Calculated properties

CdS (F4̄3m, cubic), tensile axis ∥ [100], all other σ_ij = 0 | r²SCAN (remark: past the first instability in r2SCAN) | Cd-S bond length (most elongated bond of this type) under a tensile strain of 40%: 2.759 Å | Cd-S bond length (most elongated bond of this type) under a tensile strain of 42.5%: 2.782 Å | Cd-S bond length (most elongated bond of this type) under a tensile strain of 45%: 2.805 Å | Cd-S bond length (most elongated bond of this type) under a tensile strain of 47.5%: 2.829 Å | Cd-S bond length (most elongated bond of this type) under a tensile strain of 50%: 2.851 Å | Cd-S bond length (most elongated bond of this type) under a tensile strain of 52.5%: 2.870 Å
ZnF2(101), reaction Zn(hfac)* + F* → Zn vacancy + ZnF(hfac)(g) at a top Zn atom (originally bonded to 5 F), 1.32 nm² cell | HSE06-D3(BJ)//r²SCAN+rVV10 (remark: not checked against measurements) | etch product desorption energy: 3.47 eV
unmodified RuO₂ (110) surface, ordered monolayer of the alcohol C12H26O (R-OH → RO* + H*, R = dodecyl, H* on a surface anion), coverage 2.55 molecules nm⁻², 1 per surface cell | optB88-vdW on rev-vdW-DF2 geometries (remark: not checked against measurements; r2SCAN+rVV10's magnetism here may be an artefact; noisy by about 0.05 eV) | bare-substrate work function: 5.75 eV
homogeneous gas-phase protolytic reaction between MoBr₄ and H₂O₂ producing Mo(OOH)Br₃ and HBr | transition-state theory with Eckart tunneling on PW6B95-D3(BJ)//ωB97X-D3(BJ) (remark: the same calculation in ωB97M-V missed its lab check on rates) | log10(k_∞/cm³ molecule⁻¹ s⁻¹) at 100 °C: -17.0 | log10(k_∞/cm³ molecule⁻¹ s⁻¹) at 200 °C: -16.3 | log10(k_∞/cm³ molecule⁻¹ s⁻¹) at 300 °C: -15.8 | log10(k_∞/cm³ molecule⁻¹ s⁻¹) at 400 °C: -15.5
CH₃* on Ru(101̄5) bearing 1.2 pre-adsorbed 1,3-cyclohexadiene (chd) molecules per nm², 1.69 nm² cell, chd: 1,3-cyclohexadiene | RPBE//rev-vdW-DF2 (remark: the same calculation in rev-vdW-DF2 missed its lab check on clean surfaces) | E_ads (negative if bound): -1.89 eV
amorphous Ta3N5, reaction Ta-N + H2S → Ta-SH + H-N of one molecule with one Ta-N bond, at one 2.01 Å bond picked for a low transition state and as typical, with the attacked Ta bonded to 5 N, and the leaving N to 3 Ta at angles of 101° and 141° to the bond | r²SCAN on r²SCAN+rVV10 geometries (remark: the same calculation in r2SCAN+rVV10 missed its lab check on reaction energies; a learned potential made the glass; other bonds change too; the search is unsure in glasses with a metal; the molecule falls apart with no barrier; the attacked bond doesn't fully break; includes a lasting rearrangement of the glass) | reaction energy ΔE referenced to the isolated molecule and the bare glass, negative if favorable: 0.56 eV
the reaction Al(C2H5)3I* → Al(C2H5)3* + I* on Al/Cu-terminated η2-CuAl(001) (axes b < c < a) | harmonic transition-state theory on RPBE//rev-vdW-DF2 (remark: only an estimate, as no saddle converged) | log₁₀ of the forward rate constant k_f (s⁻¹) at 200 °C: 8.5 | log₁₀ of the forward rate constant k_f (s⁻¹) at 300 °C: 9.3 | log₁₀ of the forward rate constant k_f (s⁻¹) at 400 °C: 9.9 | log10 of the backward rate constant in site⁻¹ s⁻¹ at 300 °C and unit coverages: 7.8
the reaction SiH3Cl* → SiH2Cl* + H* on Si-terminated IrSi(011) (axes b < a < c) precovered with 2.5 CH2CHCH2 per nm², 1.57 nm² cell | optB88-vdW//rev-vdW-DF2 (remark: not checked against measurements) | ΔE_rxn (species adsorbed separately): -1.84 eV
wurtzite-type AlN with calcium substituted on 8.33% and hafnium on 8.33% of the cation sites, Al₄₀Ca₄Hf₄N₄₈ SQS (one configuration), (0001) film strained biaxially by +1%, homogeneous +P to -P or reverse switching through the layered hexagonal structure | r²SCAN (remark: the same calculation in r2SCAN+rVV10 missed its lab check; real films switch at far lower fields) | intrinsic coercive field for forward switching, from the steepest slope of the energy path: 28.0 MV/cm | ideal coercive field from the steepest point of the switching energy profile, backward: 26.6 MV/cm
Si2Cl6 adsorbed on Si-terminated tetragonal MoSi2(112) precovered with 3.0 (Cp) per nm², periodic surface cell of 1.65 square nanometres | r²SCAN+rVV10//rev-vdW-DF2 (remark: the same calculation in rev-vdW-DF2 missed its lab check on clean surfaces; the search may have missed a lower arrangement of the layer) | E_ads (negative if bound): -0.63 eV
Si₃₆O₇₅H₆ model of amorphous SiO₂ with a 1:6 OH-to-Si ratio, reaction Si-O + H2S → Si-SH + H-O of one molecule with one Si-O bond, breaking one 1.63 Å bond, chosen for its low saddle-point energy, between an attacked Si with 4 O ligands and a leaving O linking 2 Si at an angle of 136° | r²SCAN+rVV10 (remark: the glass is a bond-switching model) | zero-point vibrational energy correction for the pre-reactive complex with respect to the separated molecule and glass: 0.08 eV | ZPE correction to the TS energy (relative to the gas-phase molecule and the empty glass): -0.01 eV | ΔZPE of reaction (vs. free molecule + bare glass): 0.14 eV
NH₂ on Mo(321) in the presence of preadsorbed acac (1.8 ligands/nm²), 1.67 nm² cell, acac: acetylacetonate | r²SCAN+rVV10//rev-vdW-DF2 (remark: the same calculation in rev-vdW-DF2 missed its lab check on clean surfaces; the layer has a lower arrangement that the search missed; the clean surface's cell may differ in width) | adsorption energy difference from the bare surface (positive if weaker): 0.05 eV